DFT results

## cubic GaAs, P-for-Ga substitution (PGa), charge +2, no free-carrier scattering, 1e20 defects/cm³
HSE06 (partly with r2SCAN force constants) + T-matrix and Boltzmann transport results
remark: the same calculation in r2SCAN missed its lab check on dopants that give free carriers; the defect's scattering is probably a little low
lattice contribution to the thermal conductivity at 200 K: 51.7 W m-1 K-1
lattice contribution to the thermal conductivity at 400 K: 26.4 W m-1 K-1
lattice contribution to the thermal conductivity at 600 K: 17.6 W m-1 K-1

## wurtzite AlN (P63mc), vacancy on N's site, charge +3, no free-carrier scattering, 1e20 defects/cm³, averaged over directions
PBEsol (partly with r2SCAN force constants) + T-matrix and Boltzmann transport results
remark: the same calculation in r2SCAN missed its lab check on dopants that give free carriers; the defect's scattering is probably a little low; a lower structure may have been missed; this charge state may not be the stable one
lattice contribution to the thermal conductivity at 200 K: 180 W m-1 K-1
lattice contribution to the thermal conductivity at 400 K: 98.9 W m-1 K-1
lattice contribution to the thermal conductivity at 600 K: 71.4 W m-1 K-1